formula, space group, system, method, remark, result
Sr3BN3, P4/mmm, -, r2SCAN + spin-orbit coupling, "The undoped crystal's own electrons and holes change the coefficient by 10 μV/K or more up to 10¹⁸ per cm³ at 900 K, and the second set's often at heavier doping and lower temperature too. Those values hang on the gap, and on giving electrons and holes the same relaxation time. r2SCAN usually makes a gap too narrow. HSE06 gives these bands a gap of 1.30 eV", intrinsic electrical conductivity in the a direction divided by the relaxation time at 600 K 0.0013 ×10¹⁸ per Ω m s; intrinsic electrical conductivity in the a direction divided by the relaxation time at 900 K 0.037 ×10¹⁸ per Ω m s; undoped electrical conductivity over relaxation time along the c axis at 600 K 0.0016 ×10¹⁸ per Ω m s; undoped electrical conductivity over relaxation time along the c axis at 900 K 0.045 ×10¹⁸ per Ω m s
Ta2Pt3Se8, Pbam, -, r2SCAN, -, ε_s 14.2
AgNbS3, Cmcm, hole transport, r2SCAN + spin-orbit coupling, "The undoped crystal's own electrons and holes change the coefficient by 10 μV/K or more up to 10¹⁹ per cm³ at 300 K, up to 10²⁰ at 600 K and up to 10²⁰ at 900 K, and the second set's often at heavier doping and lower temperature too. Those values hang on the overlap, and on giving electrons and holes the same relaxation time. r2SCAN can close a real gap. HSE06 gives these bands a gap of 0.29 eV", thermopower at 600 K for a doping level of 1e+18 cm⁻³ 23 μV/K; thermopower at 600 K for a doping level of 1e+19 cm⁻³ 32 μV/K; thermopower at 600 K for a doping level of 1e+20 cm⁻³ 87 μV/K; thermopower at 600 K for a doping level of 1e+21 cm⁻³ 55 μV/K
SnGe2Se3, P3m1, -, r2SCAN and r2SCAN+rVV10, -, highest polar LO phonon frequency 202 cm⁻¹
K4ZnP2, R-3m, -, r2SCAN + spin-orbit coupling, "The undoped crystal's own electrons and holes change the coefficient by 10 μV/K or more up to 10¹⁸ per cm³ at 900 K, and the second set's often at heavier doping and lower temperature too. Those values hang on the gap, and on giving electrons and holes the same relaxation time. r2SCAN usually makes a gap too narrow. HSE06 gives these bands a gap of 1.69 eV", intrinsic Seebeck coefficient at 900 K with DOS scattering -712 μV/K
MnInAlF6, P312, -, r2SCAN+U and HSE06, signs depend on the cell's orientation, piezoelectric strain coefficient d14 15.3 pC/N; piezoelectric strain coefficient d22 -17.9 pC/N
SrCa2WO6, R3, -, r2SCAN, -, average vibrational frequency of the strontium atoms 148 cm⁻¹; average vibrational frequency of the calcium atoms 225 cm⁻¹; average vibrational frequency of the tungsten atoms 183 cm⁻¹; average vibrational frequency of the oxygen atoms 419 cm⁻¹
Zn2GeSiN4, I-4, electrons, r2SCAN + spin-orbit coupling, -, thermopower at 300 K for a doping level of 1e+18 cm⁻³ -324 μV/K; thermopower at 300 K for a doping level of 1e+19 cm⁻³ -144 μV/K; thermopower at 300 K for a doping level of 1e+20 cm⁻³ -39 μV/K
SrGa2S4, Cccm, -, r2SCAN, -, maximum phonon frequency 406 cm⁻¹; ⟨ω_ph⟩ 208 cm⁻¹; Debye temperature from the mean phonon frequency 400 K; maximum phonon gap 53 cm⁻¹; phonon zero-point energy E_ZP 38.7 meV atom⁻¹; c_v at 298 K 0.444 J/g·K
Mg2Ti3O8, P6_3mc, -, r2SCAN, -, Δa/a (%) per 1% ΔV/V 0.20; Δc/c (%) per 1% ΔV/V 0.60
beta-KBH4, -, -, r2SCAN, -, average vibrational frequency of the potassium atoms 109 cm⁻¹; average vibrational frequency of the boron atoms 545 cm⁻¹; average vibrational frequency of the hydrogen atoms 1287 cm⁻¹
YInSe3, R3m, absolute temperature 600 K, r2SCAN+rVV10, -, "κ_L,a 3.9 W m⁻¹ K⁻¹; lattice thermal conductivity along the b axis 3.9 W m⁻¹ K⁻¹; lattice thermal conductivity along the c axis 0.83 W m⁻¹ K⁻¹"
arsenopyrite (FeAsS), -, -, r2SCAN + spin-orbit coupling, "The undoped crystal's own electrons and holes change the coefficient by 10 μV/K or more up to 10¹⁸ per cm³ at 600 K and up to 10²⁰ at 900 K, and the second set's often at heavier doping and lower temperature too. Those values, of which some even have their sign reversed, hang on the gap, and on giving electrons and holes the same relaxation time. r2SCAN usually makes a gap too narrow", intrinsic conductivity normalised by the relaxation time τ at 600 K 0.0051 ×10¹⁸ per Ω m s; intrinsic conductivity normalised by the relaxation time τ at 900 K 0.12 ×10¹⁸ per Ω m s
Li4Ga3Si3O12Br, P-43n, absolute temperature 600 K, r2SCAN, -, cubic anharmonic force as a percentage of the harmonic force at classical thermal displacements 21; % of heat-carrying phonon scattering from 4ph processes 13; wave-like tunneling share of κ_L in percent 16
CuV3O8, P-1, -, r2SCAN, -, E_above_hull 27 meV atom⁻¹; cohesive energy per atom 5.61 eV per atom; crystallographic density D_x 3.79 g/cm3
SrLaCoO4, Cmcm, absolute temperature 300 K, r2SCAN+U, -, cubic anharmonic force as a percentage of the harmonic force at classical thermal displacements 15; % of heat-carrying phonon scattering from 4ph processes 11; wave-like tunneling share of κ_L in percent 11
Cs3Fe2F9, P6_3/mmc, absolute temperature 300 K, r2SCAN+U, -, 50% thermal conductivity accumulation frequency at 100 nm grain size 40 cm⁻¹; 90% thermal conductivity accumulation frequency at 100 nm grain size 243 cm⁻¹
Zr6ON, R32, -, r2SCAN, -, free-carrier plasma frequency 2.0 eV; Fermi-surface rms of the electron group velocity 0.19 ×10⁶ m/s; N(E_F) for both spins 0.76 per eV per atom; dimensionless electron–phonon coupling (EPC) strength λ 0.54; transport EPC parameter 0.52; λ_tr-weighted median phonon energy 20 meV
YAgSe2, P-421m, at 300 K, r2SCAN, -, 50% quantile of the κ_L-weighted phonon frequency distribution 29 cm⁻¹; 90% quantile of the κ_L-weighted phonon frequency distribution 123 cm⁻¹
Sm2Zn(SO4)2(TeO3)2, P-1, -, r2SCAN, -, rms vibrational amplitude of Te in the a direction at 298 K 0.081 Å; rms vibrational amplitude of Te in the b direction at 298 K 0.090 Å; r.m.s. amplitude of thermal vibration of Te along the c-axis at T = 298 K 0.084 Å; rms vibrational amplitude of S in the a direction at 298 K 0.098 Å; rms vibrational amplitude of S in the b direction at 298 K 0.083 Å; r.m.s. amplitude of thermal vibration of S along the c-axis at T = 298 K 0.082 Å
TmCuSn, P63/mmc, -, HSE06, -, intrinsic carrier conc. (T = 300 K) 1.6e+21 per cm³; intrinsic carrier conc. (T = 600 K) 1.6e+21 per cm³; intrinsic carrier conc. (T = 900 K) 1.6e+21 per cm³
Rh2Sb, Pnma, -, r2SCAN, -, ρ(300 K) 69.0 μΩ-cm
ThGeO4, I4_1/amd, electrons as charge carriers, HSE06 + spin-orbit coupling, -, maximum PF/τ at 300 K 2.9 ×10¹⁰ W/(m K² s); maximum PF/τ at 600 K 8.2 ×10¹⁰ W/(m K² s); maximum PF/τ at 900 K 14 ×10¹⁰ W/(m K² s)
Cu2MgSiSe2S2, Fmm2, hole transport, HSE06 + spin-orbit coupling, -, maximum PF/τ at 300 K 22 ×10¹⁰ W/(m K² s); maximum PF/τ at 600 K 54 ×10¹⁰ W/(m K² s); maximum PF/τ at 900 K 80 ×10¹⁰ W/(m K² s)